* GaN(10-10):NH<sub>2</sub>,H (NH<sub>2</sub> on each top Ga, H on each top N), recoil ejection of Ga(NH2) from the surface, 0.99 nm² cell, 0 K, one simulation of a 12.65 eV kick along the outward normal to the whole Ga(NH<sub>2</sub>) unit, which is anchored by 3 Ga-N bonds and whose Ga sits 2.47 Å below the top atom: r2SCAN molecular dynamics (remark: may be off, as the trajectory didn't conserve energy well) pull-back force on Ga(NH<sub>2</sub>) at 10.3 fs 4.72 eV/Å, pull-back force on Ga(NH<sub>2</sub>) at 20.8 fs 5.64 eV/Å, pull-back force on Ga(NH<sub>2</sub>) at 32.8 fs 5.13 eV/Å, pull-back force on Ga(NH<sub>2</sub>) at 47.8 fs 3.69 eV/Å, pull-back force on Ga(NH<sub>2</sub>) at 68.8 fs 2.98 eV/Å, pull-back force on Ga(NH<sub>2</sub>) at 97.3 fs 1.58 eV/Å